DFT results

| compound | symmetry | system | functional | remark | result |
|---|---|---|---|---|---|
| TiAl (titanium aluminide) | #51 | (010) slab, 13.5 Å slab | r²SCAN+D3(BJ)-ATM | - | surface energy σ 1.86 J m⁻² |
| MnPd2In(110) surface | #225 | 8.9 Å slab | DFT-r2SCAN | - | surface energy σ 1.20 J m⁻² |
| BeSnPAs | #9 | neutral vacancy on the arsenic sublattice, 32 atoms per supercell | DFT-r2SCAN | doubtful: a label or description may not fit the structure that was computed | average outward displacement of the defect's nearest neighbors 0.401 Å |
| Mn3CoNi4Al8 | #139 | - | rVV10 | - | K0 151 GPa |
| PtAg | - | (10-11)-cut slab, approximately 9 Å in thickness, {20-21}-oriented with respect to the parent hexagonal axes | DFT-HSE06 | - | calculated band gap 0.00 eV |
| ZrGe2O6 | C2/c | Sc substituting for Zr, 1 in 4 | rev-vdW-DF2 | - | net spin magnetization integrated over the cell 1 μ_B; maximum local spin moment 0.200 μ_B |
| Hf3Ti2TaN6(010) surface | #12 | 4.7 Å slab | DFT-r2SCAN | - | surface energy σ 2.82 J m⁻² |
| PbMn2O6 | #162 | - | DFT-PBEsol | not the ground state | volume 10.8 Å^3/atom |
| MnFeSi | #156 | neutral antisite manganese on the iron sublattice (next to 2 Mn and 6 Si), 36 atoms per supercell | optPBE-vdW | not the ground state; doubtful: the moment doesn't fit the electron count, so bands are partly filled on this k-mesh | net spin magnetization integrated over the cell 14.77 μ_B; maximum local spin moment 2.185 μ_B |
| La2Cu6P3 | #189 | - | r²SCAN+SOC | - | electronic density of states near the Fermi level (within about 0.4 eV) 0.398 states/eV per atom |
| CaPdCuGa(11-20) surface | #160 | 12.8 Å slab | PET-OMAD-S (machine-learned potential) | - | surface energy σ 1.08 J m⁻² |
| SrBiO2Br(010) surface | #11 | 8.5 Å slab | DFT-HSE06 | - | ionisation energy 6.35 eV |
| La3IrNi2Sn3 | #157 | neutral antisite iridium on the lanthanum sublattice, 27-atom cell, μi = μi(pure element) | SevenNet-l3i5 (machine-learned potential) | - | E_form 3.09 eV |
| InGa5Sb6 | #115 | aluminum replacing gallium (site 3 of 3), site fraction 1/10 | r²SCAN+SOC | doubtful: it includes the strain energy of another functional's geometry | substitution energy -0.05 eV |
| WMo2S3Te3 | #8 | - | PET-OMat-S+D3(BJ) (machine-learned potential) | without LO-TO splitting | highest optical phonon frequency at Γ 415 1/cm |
| NiAg2Cu4 | R3m | (11-20) surface, 6.6 Å film | DFT-r2SCAN | - | electronic density of states near the Fermi level (within about 0.2 eV) 0.391 states/eV per atom; spin polarization near EF -20.42 %; maximum local spin moment 0.881 μ_B |